Computed values

When the reaction O-H* + Si(OMe)4 + MeNH2 → O-Si(OMe)3* + MeOH + MeNH2 (first ligand exchange) on α-cristobalite SiO2(101) with 4.9 single silanols per nm² (1.63 nm² cell) is calculated with r²SCAN+rVV10, the post-reaction bond distance R(Si-O) of the newly formed bond is 1.61 Å.
We ran r²SCAN+rVV10 on the etch step (*Si)3SiBr + H2O(g) + H2O(g) → (*Si)3Si(OH) + HBr(g) + H2O(g) (H2O replacing Br, with a second H2O as the proton's relay) on Br-covered Si(111) with one adatom bound to each topmost Si (supercell cross-section 1.15 nm²) and found that its Si–O distance of the newly created bond at the product geometry is 1.64 Å.
We ran r²SCAN+rVV10 on the reaction O-H* + SiH(NMe2)3 → O-SiH(NMe2)2* + HNMe2 (first ligand exchange) on hydroxylated monoclinic ZrO2(-111) with 2.3 terminal OH, 2.3 bridging OH and 2.3 H2O per nm² (periodic surface cell, 1.33 nm²) and found that its Si-O internuclear distance across the new bond in the optimized product structure is 1.62 Å.